Computed values

| compound | symmetry | theory | remark | largest atomic moment [μB] | magnetisation [T] | size of the spin polarisation at Fermi level [%] | lead of parallel spins over the best other order [meV per magnetic atom] |
|---|---|---|---|---|---|---|---|
| Y31NbAg32 | Im-3m | r2SCAN | the magnetic order is undecided | 1.83 | 0.02 | 1 | 3 |